PBEsol + Boltzmann transport predicts that Si-terminated C54 TiSi2(010) with a flat, clean surface (cut with its top layer 0.62 Å above the next (Si) layer, primitive surface cell, with a the shortest axis and c the longest) (remark: the same calculation in r2SCAN missed its lab check on pure metals) has a 1 - p (0 for a specular surface) of 0.181, an excess resistivity × film thickness per surface, thick-film limit, mean over current directions of 3.52 μΩ cm nm, a Δρ·d per surface, thick-film limit, I ∥ [100] of 1.50 μΩ cm nm, a Δρ·d per surface, thick-film limit, I ∥ [001] of 5.53 μΩ cm nm, a drift-momentum loss fraction 1 − p on electron scattering, as calculated before relaxation (specular = 0) of 0.144 and a (ρ$_{film}$ − ρ$_{0}$)·t/2 for a thick film with two identical, totally diffuse surfaces of 19.38 μΩ cm nm.
HISS + one-dimensional multiphonon theory with HSE06 coupling predicts that a sulfur-for-oxygen substitution (SO) in α-alumina (total magnetization (μB): 1 for q = +3, 0 for q = +2, metastable minimum for q = +2) (remark: it has rearranged away from the named sites; one charge is never the lowest (negative U); one vibration describes it poorly; the carrier changes its orbital on the way; from an extrapolated curve; the repulsion is overstated; such values missed their lab check badly, and real capture can be far faster) has a direct nonradiative multiphonon hole capture cross section at T = 300 K, initial charge state +2 of 2e-19 cm².
r2SCAN+rVV10 gives MeCHO adsorbed on β-Si3N4(0001) with 6.0 F and 6.0 NH per nm² (coverage 0.67 per nm², intact) (remark: not checked against measurements) a binding energy to the surface (negative if bound) of -0.52 eV.
r2SCAN gives an O atom (of a hydroxyl; neighbours Ga at 1.89 Å (which has 4 O), Ga at 2.00 Å (5 O); H at 0.967 Å; 0.97 Å from the defect) at interstitial H (charge +1; as a hydroxyl; nearest metals Ga at 2.5 Å, Ga at 2.5 Å, Ga at 2.7 Å, Ga at 2.8 Å and Ga at 3.1 Å) in a-InGaO (In:Ga = 1:5) (remark: not checked against measurements; a learned potential made the glass; without the cell's charged background, about 0.2 eV higher per unit of positive charge; with the core hole its sign may differ) an O 1s XPS binding energy shift (initial-state approximation) referenced to the mean of all O sites in the defect-free film of 0.98 eV and an initial-state ΔBE(O 1s) vs. the same atom without the defect of 1.25 eV.